* BP (F4̄3m, No. 216), substitutional Ga on the P site at the P-core 30° Shockley partial, Burgers vector 1/6⟨112⟩, line along ⟨110⟩, glide plane (111), core structure: glide set, with its core atoms paired along the line, one defect per 12.8 Å of line: HSE06 on r2SCAN geometries (remark: not checked against measurements; includes the potential of a charged line, which depends on the cell) charge transition level ε(-1/-2) at the dislocation core, relative to the bulk VBM 0.83 eV
* Si (Fd3̄m, No. 227), As on an interstitial site at the Shockley partial with a 30° angle between Burgers vector and dislocation line, Burgers vector 1/6⟨112⟩, line along ⟨110⟩, glide plane (111), core structure: glide set, with its core atoms paired along the line, one defect per 15.4 Å of line: r2SCAN meta-GGA (remark: not checked against measurements) charge transition level ε(0/-1) at the dislocation core, relative to the bulk VBM 0.46 eV, (+3/0) transition level above the bulk valence band maximum for the defect in bulk material 0.16 eV, (0/-1) transition level above the bulk valence band maximum for the defect in bulk material 0.51 eV
* AlAs (F4̄3m, No. 216), substitutional Fe on the Al site at the Al-core 30° Shockley partial, Burgers vector 1/6⟨112⟩, line along ⟨110⟩, glide plane (111), core structure: glide set, with its core atoms paired along the line, one defect per 16.1 Å of line: HSE06 on r2SCAN geometries (remark: not checked against measurements; includes the potential of a charged line, which depends on the cell) charge transition level ε(+1/0) at the dislocation core, relative to the bulk VBM 1.20 eV, charge transition level ε(0/-1) at the dislocation core, relative to the bulk VBM 1.34 eV
* InP (F4̄3m, No. 216), substitutional In on the P site at the P-core 90° Shockley partial, Burgers vector 1/6⟨112⟩, line along ⟨110⟩, glide plane (111), core structure: glide set, with the double-period reconstruction, one defect per 16.7 Å of line: HSE06 on r2SCAN geometries (remark: not checked against measurements) (0/-1) transition level above the bulk valence band maximum for the defect in bulk material 0.97 eV, (-1/-2) transition level above the bulk valence band maximum for the defect in bulk material 1.29 eV
* C (Fd3̄m, No. 227), oxygen replacing carbon at the Frank partial dislocation bordering an inserted extra plane, Burgers vector 1/3⟨111⟩, line along ⟨110⟩, fault plane (111), core structure: 5/7 ring, with every atom fourfold, one defect per 10.1 Å of line: HSE06 on r2SCAN geometries (remark: not checked against measurements) (0/-1) transition level above the bulk valence band maximum for the defect in bulk material 4.11 eV, (-1/-2) transition level above the bulk valence band maximum for the defect in bulk material 5.13 eV
* GaP (F4̄3m, No. 216), As_Ga substitutional defect at a 90° Shockley partial with P core, Burgers vector 1/6⟨112⟩, line along ⟨110⟩, glide plane (111), core structure: glide set, with the double-period reconstruction, one defect per 15.4 Å of line: r2SCAN meta-GGA (remark: not checked against measurements; includes the potential of a charged line, which depends on the cell) charge transition level ε(0/-2) at the dislocation core, relative to the bulk VBM 0.70 eV
* AlN (P6₃mc, No. 186), Na_Al at an a-type edge threading dislocation, Burgers vector 1/3⟨11-20⟩, line along [0001], glide plane (1-100), core structure: 4 ring, one defect per 10.0 Å of line: r2SCAN meta-GGA (remark: not checked against measurements) charge transition level ε(0/-1) at the dislocation core, relative to the bulk VBM 0.90 eV, charge transition level ε(-1/-2) at the dislocation core, relative to the bulk VBM 1.66 eV, (+1/0) transition level above the bulk valence band maximum for the defect in bulk material 0.54 eV, (0/-1) transition level above the bulk valence band maximum for the defect in bulk material 0.85 eV, (-1/-2) transition level above the bulk valence band maximum for the defect in bulk material 1.41 eV